Calculated properties

CsCl-type HfRu, (100) facet / r²SCAN / vacuum work function 3.24 eV
KSbO3-type Ir₃La₃O₁₁ / r²SCAN / calculated density 9.06 g/cc / decomposition energy (negative if stable) -14 meV atom⁻¹ / cohesive energy Ec 5.99 eV per atom / DOS(EF) 0.24 per eV per atom
Cr₂Ni₅O₈ (P1̄, No. 2) / r²SCAN+U / calculated density 6.06 g/cc
Ca₄S₃Se₂Sn (P4/nmm, No. 129) / r²SCAN / total magnetic moment per atom 0.00 μ_B/atom